First-principles data

CaAuAs in P-6m2, (11-20) surface, 19.5-Å-thick slab
functional: PBEsol
DOS within ~0.2 eV of EF: 0.282 states/eV per atom

CoPt2Al4 in R-3m, (10-11) surface, 10.7-Å-thick slab
functional: HSE06
DOS within ~0.2 eV of EF: 0.154 states/eV per atom

SrZnGa2Sn in Imm2, (100) surface, 6.7-Å-thick slab
functional: PBEsol
remark: doubtful
DOS within ~0.2 eV of EF: 0.510 states/eV per atom

Zr3CoNi2Al3 in P-62m
functional: r2SCAN
DOS within ~0.2 eV of EF: 0.637 states/eV per atom

Sc4Zn3Si in R-3m, (10-10) surface, 6.7 Å film
functional: GAM
DOS within ~0.2 eV of EF: 0.921 states/eV per atom

Y4ZnAl3 in P4/mmm, (110) surface, 12.4-Å-thick slab
functional: PBEsol
DOS within ~0.2 eV of EF: 0.634 states/eV per atom

YNi4As2 in P42/mnm, (001) surface, 7.5-Å-thick slab
functional: PBEsol
DOS within ~0.2 eV of EF: 0.935 states/eV per atom

Hf3Nb2C3N2 in I4/mmm
functional: HSEsol
DOS within ~0.2 eV of EF: 0.270 states/eV per atom

La2Pd2Ge, (100) film, about 11 Å thick (on the ordered crystal's own axes)
functional: SOGGA
DOS within ~0.2 eV of EF: 0.534 states/eV per atom

BaCaZn, (110) film, about 11 Å thick, with Eu for the outermost Ba
functional: HISS
DOS within ~0.2 eV of EF: 0.755 states/eV per atom
spin polarization near the Fermi level: 0.30 %
largest local magnetic moment (spin contribution): 7.032 μ_B

PuIn in P4/mmm
functional: LDA
DOS within ~0.2 eV of EF: 2.505 states/eV per atom
Fermi-surface average of vF: 1.664 10⁵ m/s
spin polarization near the Fermi level: 79.43 %
largest local magnetic moment (spin contribution): 5.112 μ_B

Ca2Pd2In3 in C2/m, (001) surface, 13.6 Å film
functional: PBEsol
DOS within ~0.2 eV of EF: 0.656 states/eV per atom

BaAuIn3 in I4mm, (100) surface, 9.5-Å-thick slab
functional: v2-sregTM
DOS within ~0.2 eV of EF: 0.625 states/eV per atom

TiV2 in P63/mmc, (10-10) surface, 8.7-Å-thick slab
functional: LDA
DOS within ~0.2 eV of EF: 1.542 states/eV per atom

Sc4Ir2Si, (0001)-oriented film, slab thickness of about 15 Å, indexed in the ordered cell, Sc atoms nearest the surface replaced with Hf
functional: MS-B86bl
DOS within ~0.2 eV of EF: 0.673 states/eV per atom

Co4PtNi in Pmm2, (110) surface, 8.2-Å-thick slab
functional: HSE06
DOS within ~0.2 eV of EF: 0.243 states/eV per atom
spin polarization near the Fermi level: -15.64 %
largest local magnetic moment (spin contribution): 2.265 μ_B

Ca3Zn2Si4 in C2/m, (010) surface, 6.1-Å-thick slab
functional: SOGGA
remark: doubtful: the cell's symmetry or starting geometry may have kept it from a lower structure
DOS within ~0.2 eV of EF: 0.427 states/eV per atom

Sc3Pt2Ag3 in P-62m, (10-10) surface, 12.5 Å film
functional: SG4
DOS within ~0.2 eV of EF: 0.653 states/eV per atom

RhPt2Zn3 in P4/mmm
functional: PBEsol
DOS within ~0.2 eV of EF: 0.222 states/eV per atom
VRH shear modulus G: 48.14 GPa
isotropic Young's modulus in the Voigt–Reuss–Hill (VRH) scheme: 133.9 GPa
second-order elastic constant C11: 221.9 GPa
second-order elastic constant C12: 210.8 GPa
second-order elastic constant C13: 176.3 GPa

NbW2S4Te2 in Cm, two-dimensional crystal, 1 ML
functional: BEEF-vdW
DOS within ~0.2 eV of EF: 0.406 states/eV per atom

Mn2ZnC, (11-20) film, about 8 Å thick (on the ordered crystal's own axes), with Cr for the outermost Mn
functional: PBEsol
DOS within ~0.2 eV of EF: 0.949 states/eV per atom
spin polarization near the Fermi level: 21.76 %
largest local magnetic moment (spin contribution): 1.812 μ_B

MoRu2Al, (110)-oriented film, t ≈ 8 Å, outermost Ru atoms replaced with Co
functional: HSE06
DOS within ~0.2 eV of EF: 0.385 states/eV per atom
spin polarization near the Fermi level: -17.18 %
largest local magnetic moment (spin contribution): 1.841 μ_B

TiW8 in I4/mmm, (110) surface, 13.4-Å-thick slab
functional: PBEsol
DOS within ~0.2 eV of EF: 0.498 states/eV per atom

Ti4WCo3 in P4/mmm, (110) surface, 4.3-Å-thick slab
functional: HSE06
DOS within ~0.2 eV of EF: 0.543 states/eV per atom

CuTiGe in Pnma, (010) surface, 5.7-Å-thick slab
functional: r2SCAN+SOC
DOS within ~0.2 eV of EF: 0.736 states/eV per atom

NiAu4Cu5 in P4/mmm, (110) surface, 7.9-Å-thick slab
functional: r2SCAN
DOS within ~0.2 eV of EF: 0.393 states/eV per atom

LaRuNAs in P4/nmm, (100) surface, 8.1 Å film
functional: MVS
DOS within ~0.2 eV of EF: 0.314 states/eV per atom

Ca2Pd in P-62m, (10-10) surface, 13.6-Å-thick slab
functional: r2SCAN
DOS within ~0.2 eV of EF: 0.461 states/eV per atom

VCu2 in I4/mmm, (101) surface, 9.8-Å-thick slab
functional: PBEsol
DOS within ~0.2 eV of EF: 0.957 states/eV per atom

Mg3LaY2Ir3 in Amm2, (010) surface, 12.5 Å film
functional: HSE12
DOS within ~0.2 eV of EF: 0.326 states/eV per atom

TiPtAu in I4mm, (110) surface, 9.4 Å film
functional: LDA
DOS within ~0.2 eV of EF: 0.598 states/eV per atom

SrBiAs in Cmcm, (001) surface, 6.5-Å-thick slab
functional: HSE06
remark: doubtful
DOS within ~0.2 eV of EF: 0.536 states/eV per atom